Calculated properties

crystal & case & method & remark & fraction of the mode's kinetic energy on one N atom 1.78 Å from the defect Si atom & mode kinetic energy fraction on the defect Si \\
\hline
alpha-GaN & complex of a Si atom occupying a Ga lattice site and an Al atom occupying a Ga lattice site, charge +1, Cs symmetry, local vibrational mode: the 2nd highest of 9 found about its light atoms, mainly a stretch of N-Si & r2SCAN meta-GGA & further local modes may be missing; may lie within the host's longitudinal optical band & 0.58 & 0.19 \\